Calculated properties

r2SCAN with half a core hole predicts that an O atom (neighbours Ga at 1.88 Å (which has 4 O), Zn at 2.00 Å (3 O), Zn at 2.10 Å (4 O), In at 2.18 Å (5 O); 2.97 Å from the defect) at an O vacancy (charge +2; the missing O was bonded to 1 In, 1 Ga and 2 Zn; nearest metals Zn at 2.2 Å, In at 2.5 Å, Ga at 2.7 Å, Zn at 3.0 Å and In at 3.5 Å) in amorphous InGaZnO4 (cooled at 3 K/ps) (1 eV broadening, energy scale calibrated to ZnO's measured peak) (remark: such values missed their lab check; a learned potential made the glass; includes a lasting rearrangement of the glass) has an oxygen K-edge photoabsorption onset (defined by σ reaching 0.25 Mb) of 532.23 eV, a center of mass of the O K-edge XAS spectrum between 528 and 548 eV of 538.69 eV, an O K-edge NEXAFS peak position (1st of 2) of 535.5 eV and a hν at the 2nd of 2 O K-edge absorption maxima of 538.0 eV.